monoclinic hafnium oxide (P2_1/c), Ni interstitial (Ni_i), global-minimum configuration found for each charge state | DFT-HSE06 (remark: the supercell may bias an open shell's anisotropy; not checked against measurements) | change in formation energy per unit tensile biaxial strain in the (001) plane for charge state +1 with the Fermi level at the valence band maximum -124 meV/% | strain derivative of the defect formation energy under uniaxial tension along [100], charge state +1, Fermi level at the VBM -56 meV/%